Na3AcBi2Te6 (space group C2/m) was studied in r2SCAN+rVV10, where its nearest-neighbour bond length d(Bi–Te) equals 3.14 angstrom, its nearest-neighbour bond length d(Na–Te) equals 3.15 angstrom and its nearest-neighbour bond length d(Ac–Te) equals 3.31 angstrom.
Mg6GaSn5 (space group P2/m, #10) was studied in DFT-r2SCAN, where its nearest-neighbour bond length d(Mg–Ga) equals 3.06 angstrom and its nearest-neighbour bond length d(Mg–Sn) equals 3.09 angstrom.
Within DFT-r2SCAN, CaPd2Zn2 (space group I4/mmm, #139) is found to have a nearest-neighbour bond length d(Pd–Zn) of 2.48 angstrom and a nearest-neighbour bond length d(Ca–Zn) of 3.15 angstrom.
Within r2SCAN+rVV10, Rb3PrEr2S6 (space group C2/m) is found to have a nearest-neighbour bond length d(Er–S) of 2.74 angstrom, a nearest-neighbour bond length d(Pr–S) of 2.86 angstrom and a nearest-neighbour bond length d(Rb–S) of 3.25 angstrom.
BaLa4 (space group I4/mmm, #139) was studied in DFT-r2SCAN, where its distance between nearest lanthanum atoms equals 3.72 angstrom and its distance between nearest barium atoms equals 3.82 angstrom.
Sc3SbP (space group Pmmn, #59) was studied in DFT-r2SCAN, where its nearest-neighbour bond length d(Sc–P) equals 2.63 angstrom and its nearest-neighbour bond length d(Sc–Sb) equals 2.90 angstrom.
YGeTe4 (space group Cmc21) was studied in r2SCAN+rVV10, where its nearest-neighbour bond length d(Ge–Te) equals 2.67 angstrom, its distance between nearest tellurium atoms equals 2.73 angstrom and its nearest-neighbour bond length d(Y–Te) equals 3.07 angstrom.
Within DFT-r2SCAN, Mo2ZnC (space group R3m) is found to have a nearest-neighbour bond length d(Mo–C) of 2.10 angstrom and a nearest-neighbour bond length d(Mo–Zn) of 2.78 angstrom.
Within DFT-r2SCAN, Li3Eu2NbN4 (space group C2/c, #15) is found to have a nearest-neighbour bond length d(Nb–N) of 1.94 angstrom, a nearest-neighbour bond length d(Li–N) of 1.96 angstrom and a nearest-neighbour bond length d(Eu–N) of 2.53 angstrom.
Within DFT-r2SCAN, Y2Zr2O5Se2 (space group I4/mmm, #139) is found to have a nearest-neighbour bond length d(Zr–O) of 1.96 angstrom, a nearest-neighbour bond length d(Y–O) of 2.50 angstrom and a nearest-neighbour bond length d(Y–Se) of 2.97 angstrom.
CsNa2TlF6 (space group R3, #146) was studied in DFT-r2SCAN, where its nearest-neighbour bond length d(Tl–F) equals 2.18 angstrom, its nearest-neighbour bond length d(Na–F) equals 2.23 angstrom and its nearest-neighbour bond length d(Cs–F) equals 2.88 angstrom.
BiCu6S6 (space group Cm, #8) was studied in DFT-r2SCAN, where its nearest-neighbour bond length d(Cu–S) equals 2.15 angstrom and its nearest-neighbour bond length d(Bi–S) equals 2.77 angstrom.